Computed values

α-Al2O3, ruthenium at the aluminum position, charge +1, spin 1, about C1 symmetry, nucleus: Al with 6 O at 1.83 to 2.02 Å, 2.85 Å from the atom with the most spin
functional: r²SCAN on HSE06 geometries
remark: the isotropic part lacks core polarization
isotropic hyperfine parameter a for ²⁷Al: 7.67 MHz
b(²⁷Al) = (A∥ − A_iso)/2: 0.96 MHz

AlN, tin at the aluminum position, charge 0, spin 1/2, about Cs symmetry, nucleus: Al with 4 N at 1.88 to 1.91 Å, 3.0 Å from the atom with the most spin, mean of 2 alike
functional: PBEsol on HSE06 geometries
remark: this charge is never the stable one; the isotropic part lacks core polarization
isotropic hyperfine parameter a for ²⁷Al: -6.24 MHz
b(²⁷Al) = (A∥ − A_iso)/2: 1.02 MHz

monoclinic HfO2 (P2_1/c), pair made of aluminum at the hafnium position and tungsten at the hafnium position, charge 0, spin 1/2, about C1 symmetry, nucleus: Al with 6 O at 1.85 to 2.18 Å, part of the defect, 3.8 Å from the atom with the most spin
functional: HSE06
remark: the isotropic part lacks core polarization
isotropic hyperfine parameter a for ²⁷Al: 1.78 MHz
b(²⁷Al) = (A∥ − A_iso)/2: 0.47 MHz

HfO4Zr (Pc), pair made of aluminum at the hafnium position and tungsten at the hafnium position, polar orthorhombic phase, Hf and Zr in alternate (001) planes, charge -2, spin 3/2, about C1 symmetry, nucleus: Al with 6 O at 1.87 to 2.12 Å, part of the defect, 3.71 Å from the atom with the most spin
functional: DD-PBE0 on HSE06 geometries
remark: the isotropic part lacks core polarization
isotropic hyperfine parameter a for ²⁷Al: 1.70 MHz
b(²⁷Al) = (A∥ − A_iso)/2: 0.45 MHz

bixbyite In2O3, pair made of aluminum at the indium position and aluminum at the indium position, charge +1, spin 1/2, on the In site with 6 O at a mean 2.18 Å and the In site with 6 O at a mean 2.19 Å, about C1 symmetry, nucleus: Al with 5 O at 1.84 to 1.95 Å, part of the defect, 2.85 Å from the atom with the most spin
functional: DD-PBE0 on HSE06 geometries
remark: the isotropic part lacks core polarization
isotropic hyperfine parameter a for ²⁷Al: -2.92 MHz
b(²⁷Al) = (A∥ − A_iso)/2: 0.52 MHz

A-type La2O3, pair made of aluminum at the lanthanum position and an interstitial hydrogen atom, charge 0, spin 1/2, about C1 symmetry, nucleus: Al with 4 O at 1.79 to 1.80 Å, part of the defect, 4.08 Å from the atom with the most spin
functional: PBEsol on HSE06 geometries
remark: this charge is never the stable one; the cell is far too small for this state; the isotropic part lacks core polarization
isotropic hyperfine parameter a for ²⁷Al: 12.4 MHz
b(²⁷Al) = (A∥ − A_iso)/2: 0.17 MHz